Computed values

Within PET-MAD-S 1.6 (machine-learned potential), Zn2SSe (P-4m2) is found to have an average volume per atom of 21.1 A^3/atom. GdSiO (C2/m, no. 12) was studied in PBEsol, where its K0 equals 107 GPa.